Simulation summary

NaNbSe2 in P63/mmc, hexagonal was studied in HSEsol, where its heat of formation equals -1.2 eV per atom.